Compound & System & Theory & Remark & Shortest edge of the pseudocubic cell [Å] & Middle edge of the pseudocubic cell [Å] & Longest edge of the pseudocubic cell [Å] \\
\hline
Pbcn-phase HfO2 with Ce substituting 6.25% of the cations & coherent with the (001) plane of the polar phase at -1% biaxial strain, in its own most stable orientation, one SQS supercell (Hf30Ce2O64) & r2SCAN+rVV10 & not checked against measurements & 4.996 & 5.199 & 5.663 \\
HfO2 in the tetragonal P42/nmc phase & film constrained in plane to the (011) net of the polar phase, biaxially strained by -3%, in its own energetically favored orientation & LDA & not checked against measurements; the tetragonal cell is distorted, and is tetragonal only on average & 5.027 & 5.077 & 5.315 \\
polar orthorhombic (Pca21) Hf0.5Zr0.5O2 with Si on 6.25% of the cation sites & clamped to the polar phase's (111) plane at 0% biaxial strain, in its own lowest orientation, one quasi-random Hf15Zr15Si2O64 cell & PBEsol & not checked against measurements & 5.022 & 5.031 & 5.268 \\
monoclinic (P21/c) Hf0.5Zr0.5O2 with La on 12.5% of the cation sites and compensating vacancies on 3.12% of the O sites & stress-free, one quasi-random Hf14Zr14La4O62 cell & r²SCAN & not checked against measurements & 5.214 & 5.258 & 5.366 \\
La-doped monoclinic HfO2 (P21/c) with La on 6.25% of cation sites and charge-compensating vacancies on 1.56% of O sites & coherent with the (001) plane of the polar phase at -2% biaxial strain, in its own most stable orientation, one SQS supercell (Hf30La2O63) & r2SCAN+rVV10 & not checked against measurements & 4.943 & 5.158 & 5.341 \\
monoclinic (P21/c) HfO2 with In on 6.25% of the cation sites and Ta on 6.25% of the cation sites & stress-free, one quasi-random Hf28In2Ta2O64 cell & r2SCAN+rVV10 & not checked against measurements & 5.088 & 5.180 & 5.258 \\
HfO2, tetragonal, S.G. P42/nmc, cation sites 3.12% Ba and 6.25% Nb & zero pressure, one Hf29Nb2BaO64 SQS & HSE06 & not checked against measurements; the tetragonal cell is distorted, and is tetragonal only on average & 5.098 & 5.102 & 5.185 \\
polar orthorhombic (Pca21) HfO2 with Ba on 3.12% of the cation sites and compensating vacancies on 1.56% of the O sites & clamped to the polar phase's (111) plane at 0% biaxial strain, in its own lowest orientation, one quasi-random Hf31BaO63 cell & PBEsol & not checked against measurements & 5.021 & 5.065 & 5.249 \\